Computed values

lattice diffusion of Ta in fcc Rh
functional: DFT (PBEsol)
remark: the same calculation in r2SCAN missed its lab check
energy barrier for migration of the pair formed by Ta on a Rh site and a Rh vacancy: 2.12 eV